compound, symmetry, case, functional, remark, result
double perovskite Ca2ScSbO6, -, "H at an interstitial site, at the chemical potential limit most favorable to the defect", r²SCAN with HSE06 band edges, -, ΔE_f(q = +1) with the Fermi energy at the VBM -1.89 eV; ΔE_f(q = -1) with the Fermi energy at the VBM 7.36 eV
RbHfF5, Cmce, Rb interstitial, DD-RSH-CAM, further charges may be stable, donor level (+1/0) above E_v 11.17 eV; donor level (+1/0) below E_c 2.02 eV
CsSeCN, Pnma, C vacancy, r²SCAN+rVV10 with HSE06 band edges, -, number of unpaired spins in charge state +1 1; number of unpaired spins in charge state 0 2; number of unpaired spins in charge state -1 1; number of unpaired spins in charge state -2 0.00
La3AlTiS7, P63, "neutral La vacancy, La-rich", r2SCAN, -, defect formation energy 4.90 eV